According to PW91, TiSi₂O₆ [C2] ((001) plane strained biaxially by +0.75%) has a calculated minimum direct band gap of 4.145 eV.